tetragonal ZrO2, interstitial Ti (Ti_i) | r2SCAN with HSE06 band edges (remark: further charges may be stable) | FWHM at room temperature of the luminescence from hole capture by a centre of charge +2 0.62 eV
Mg5ZnO6 in C2/m, Dy-on-Zn substitution (Dy_Zn), in the growth regime where the defect forms most readily | r2SCAN with HSE06 band edges | E_form at the VBM (q = +1) -1.53 eV | E_form at the VBM (q = 0) 3.93 eV
Y3ScO6 in Ia-3, Zr-on-Y substitution (Zr_Y), in the growth regime where the defect forms most readily | r2SCAN with HSE06 band edges | E_form at the VBM (q = +1) -4.36 eV | E_form at the VBM (q = -1) 5.52 eV
CaZrV2O8 in I-4m2, interstitial H | r2SCAN with HSE06 band edges (remark: further charges may be stable) | number of unpaired electrons in the +1 charge state 0.00 | number of unpaired electrons in the 0 charge state 1